Within HSE, interstitial H in amorphous In2O3 (remark: a learned potential made the glass; not checked against measurements; the RPA puts such levels lower in energy) is found to have a between-sample standard deviation of the +1/-1 thermodynamic transition level, with each charge state at its energetically most favorable site and the -1 state restricted to the hydride of 0.12 eV. O-vacancy defect in a-InGaZnO<sub>4</sub> cooled at 270 K ps⁻¹ was studied in r²SCAN (remark: a learned potential made the glass; not checked against measurements; the RPA puts such levels lower in energy), where its sample-to-sample standard deviation of the ε(+2/0) charge transition level, each charge state at its most stable site equals 0.19 eV. Within DD-PBE0, V_O in a-In-Ga-O (In:Ga = 1:5) (remark: a learned potential made the glass; not checked against measurements) is found to have a sample-to-sample standard deviation of the ε(+2/0) charge transition level, each charge state at its most stable site of 0.13 eV. Within r²SCAN, V_O in a-In-Ga-O (In:Ga = 2:1) (remark: a learned potential made the glass; not checked against measurements; the RPA puts such levels lower in energy; some of its traps are shallow in r2SCAN, and may ionise in a larger cell) is found to have a sample-to-sample standard deviation of the ε(+2/0) charge transition level, each charge state at its most stable site of 0.09 eV. Within HSE06 (relaxed in HSE06), an O vacancy in amorphous In-Ga-Zn oxide (In:Ga:Zn = 1:4:1) (remark: a learned potential made the glass; not checked against measurements; the RPA puts such levels lower in energy) is found to have a sample-to-sample standard deviation of the ε(+2/0) charge transition level, each charge state at its most stable site of 0.19 eV. Within HSE06 (relaxed in HSE06), H_i defect in amorphous In-Zn oxide, cation ratio In:Zn = 5:1 (remark: a learned potential made the glass; not checked against measurements; the RPA puts such levels lower in energy) is found to have a between-sample standard deviation of the +1/-1 thermodynamic transition level, with each charge state at its energetically most favorable site and the -1 state restricted to the hydride of 0.06 eV. Within r²SCAN, oxygen vacancy in amorphous indium–gallium–zinc oxide (In:Ga:Zn atomic ratio 2:3:1) (remark: a learned potential made the glass; not checked against measurements; the RPA puts such levels lower in energy) is found to have a sample-to-sample standard deviation of the ε(+2/0) charge transition level, each charge state at its most stable site of 0.09 eV. H_i defect in amorphous In-Ga oxide, cation ratio In:Ga = 3:1 was studied in DD-PBE0 (remark: a learned potential made the glass; not checked against measurements; some of its traps are shallow in r2SCAN, and may ionise in a larger cell), where its sample-to-sample standard deviation of the ε(+1/-1) charge transition level, each charge state at its most stable site equals 0.13 eV. Within DD-PBE0, oxygen vacancy in amorphous indium–gallium–zinc oxide (In:Ga:Zn atomic ratio 10:1:1) (remark: a learned potential made the glass; not checked against measurements; some of its traps are shallow in r2SCAN, and may ionise in a larger cell) is found to have a sample-to-sample standard deviation of the ε(+2/0) charge transition level, each charge state at its most stable site of 0.15 eV. oxygen vacancy in amorphous indium–gallium–zinc oxide (In:Ga:Zn atomic ratio 3:2:1) was studied in HSE06 (relaxed in HSE06) (remark: a learned potential made the glass; not checked against measurements; the RPA puts such levels lower in energy), where its sample-to-sample standard deviation of the ε(+2/0) charge transition level, each charge state at its most stable site equals 0.18 eV. Within HSE06 (relaxed in HSE06), interstitial hydrogen in amorphous indium gallium zinc oxide (In:Ga:Zn = 2:1:2) (remark: a learned potential made the glass; not checked against measurements; the RPA puts such levels lower in energy) is found to have a between-sample standard deviation of the +1/-1 thermodynamic transition level, with each charge state at its energetically most favorable site and the -1 state restricted to the hydride of 0.06 eV. Within HSE, V_O in a-In-Ga-O (In:Ga = 1:1) (remark: a learned potential made the glass; not checked against measurements; the RPA puts such levels lower in energy) is found to have a sample-to-sample standard deviation of the ε(+2/0) charge transition level, each charge state at its most stable site of 0.12 eV. Within DD-PBE0, hydrogen interstitial in a-Ga<sub>2</sub>O<sub>3</sub> (remark: a learned potential made the glass; not checked against measurements) is found to have a between-sample standard deviation of the +1/-1 thermodynamic transition level, with each charge state at its energetically most favorable site and the -1 state restricted to the hydride of 0.18 eV and a sample-to-sample standard deviation of the ε(+1/-1) charge transition level, each charge state at its most stable site of 0.15 eV. H_i defect in amorphous Ga-Zn oxide, cation ratio Ga:Zn = 1:5 was studied in HSE (remark: a learned potential made the glass; not checked against measurements; the RPA puts such levels lower in energy), where its between-sample standard deviation of the +1/-1 thermodynamic transition level, with each charge state at its energetically most favorable site and the -1 state restricted to the hydride equals 0.16 eV. an O vacancy in amorphous Ga-Zn oxide (Ga:Zn = 1:1) was studied in HSE06 (relaxed in HSE06) (remark: a learned potential made the glass; not checked against measurements; the RPA puts such levels lower in energy), where its sample-to-sample standard deviation of the ε(+2/0) charge transition level, each charge state at its most stable site equals 0.17 eV. V_O in a-Ga-Zn-O (Ga:Zn = 1:2) was studied in HSE (remark: a learned potential made the glass; not checked against measurements; the RPA puts such levels lower in energy), where its sample-to-sample standard deviation of the ε(+2/0) charge transition level, each charge state at its most stable site equals 0.17 eV. Within HSE06 (relaxed in HSE06), H_i defect in amorphous In-Zn oxide, cation ratio In:Zn = 1:5 (remark: a learned potential made the glass; not checked against measurements; the RPA puts such levels lower in energy) is found to have a between-sample standard deviation of the +1/-1 thermodynamic transition level, with each charge state at its energetically most favorable site and the -1 state restricted to the hydride of 0.19 eV. Within HSE, oxygen vacancy in amorphous indium–gallium–zinc oxide (In:Ga:Zn atomic ratio 1:3:2) (remark: a learned potential made the glass; not checked against measurements; the RPA puts such levels lower in energy) is found to have a sample-to-sample standard deviation of the ε(+2/0) charge transition level, each charge state at its most stable site of 0.20 eV.